Computed values

BiTeCl (space group #186) by PBEsol+D3(BJ) → lowest zone-centre optic mode frequency (negative when imaginary) 25.48 cm-1